Simulation summary

- Ca<sub>2</sub>HgBr<sub>6</sub> in C2/m: r2SCAN+D3(BJ)-ATM (remark: doubtful) hole mass (harmonic mean over directions) 1.205 m_e
- ordered Mg<sub>0.125</sub>Cd<sub>0.125</sub>Hg<sub>0.5</sub>Zn<sub>0.25</sub>Te in Cm: DFT-r2SCAN hole mass (harmonic mean over directions) 0.105 m_e, energy of mixing from CdHg2ZnTe4 and MgHg2ZnTe4 in the P3m1 structure 0.118 meV/atom
- RhTaO<sub>4</sub> in P2/c: DFT-PBEsol hole mass (harmonic mean over directions) 1.502 m_e, shear modulus (Hill average) 81.64 GPa, Young's modulus (Hill average) 219.3 GPa, Poisson's ratio (Hill average) 0.343, longitudinal speed of sound in a polycrystal 6.213 km/s
- Pb<sub>3</sub>S<sub>2</sub>I<sub>2</sub> in C2/m: HLE17 hole mass (harmonic mean over directions) 0.536 m_e
- ordered Mg<sub>0.5</sub>Cd<sub>0.25</sub>Zn<sub>0.25</sub>Te in R3m: mBEEF hole mass (harmonic mean over directions) 0.358 m_e
- CdBe<sub>2</sub>Se<sub>3</sub> in Cc: DFT-r2SCAN hole mass (harmonic mean over directions) 0.458 m_e
- Cs<sub>2</sub>CaZn<sub>2</sub>Se<sub>4</sub> in C2/m: r2SCAN+SOC hole mass (harmonic mean over directions) 0.677 m_e
- Bi2SeO6 in Ccce: DFT-r2SCAN (remark: doubtful) hole mass (harmonic mean over directions) 1.635 m_e
- ordered Cd<sub>0.8</sub>Zn<sub>0.2</sub>Se<sub>0.4</sub>S<sub>0.6</sub> in P1: PBEsol+D3(BJ) hole mass (harmonic mean over directions) 0.263 m_e
- MgCu2SiSTe3 in Cm: DFT-HSE06 hole mass (harmonic mean over directions) 0.359 m_e
- ordered Sn<sub>0.5</sub>Si<sub>0.5</sub>O<sub>2</sub> in P6<sub>3</sub>: DFT-r2SCAN hole mass (harmonic mean over directions) 3.025 m_e
- Sc<sub>2</sub>In<sub>2</sub>Al<sub>2</sub>GaN<sub>7</sub> in Cm: BEEF-vdW hole mass (harmonic mean over directions) 1.001 m_e
- K<sub>2</sub>Cd<sub>2</sub>SSe<sub>2</sub> in C2/m: DFT-PBEsol (remark: doubtful) hole mass (harmonic mean over directions) 0.590 m_e
- Ca<sub>3</sub>SeC<sub>3</sub> in P-6m2: WC hole mass (harmonic mean over directions) 0.634 m_e
- cubic CsCdCl3 in Pm-3m: LAK (remark: doubtful) hole mass (harmonic mean over directions) 0.680 m_e
- RbNa<sub>2</sub>SbO<sub>4</sub> in I-42m: DFT-r2SCAN (remark: doubtful) hole mass (harmonic mean over directions) 3.483 m_e
- Ag<sub>2</sub>BiSbO<sub>2</sub>S<sub>2</sub> in Imma: OFR2 (remark: doubtful) hole mass (harmonic mean over directions) 0.454 m_e
- HfSe2 in C2/m: r2SCAN+D3(BJ) hole mass (harmonic mean over directions) 0.286 m_e, shear modulus (Hill average) 20.58 GPa, Young's modulus (Hill average) 51.39 GPa, Poisson's ratio (Hill average) 0.248
- Sr5Ta4O15 in P-3m1: DFT-r2SCAN hole mass (harmonic mean over directions) 1.543 m_e
- ordered RbKZnSi<sub>0.5</sub>Ge<sub>0.5</sub> in Amm2: DFT-r2SCAN hole mass (harmonic mean over directions) 1.161 m_e, shear modulus (Hill average) 8.16 GPa, Young's modulus (Hill average) 21.23 GPa, highest zone-centre vibration of the computed cell 339.8 cm⁻¹, Poisson's ratio (Hill average) 0.301, longitudinal speed of sound in a polycrystal 3.051 km/s
- Sr<sub>5</sub>N<sub>2</sub>Se<sub>2</sub> in C2/m: SG4 hole mass (harmonic mean over directions) 1.436 m_e
- ordered Cs<sub>1.5</sub>K<sub>0.5</sub>AgSb<sub>0.5</sub>As<sub>0.5</sub> in Pm: r2SCAN+SOC hole mass (harmonic mean over directions) 1.779 m_e
- SnPb5SeTeS4 in Pm: DFT-r2SCAN hole mass (harmonic mean over directions) 0.211 m_e, energy of mixing from SnPb5SeTe5 and SnPb5SeS5 in the Pm structure 21.17 meV/atom
- Pb<sub>2</sub>SnSeTe<sub>2</sub> in P3m1: MS0 (remark: doubtful) hole mass (harmonic mean over directions) 0.077 m_e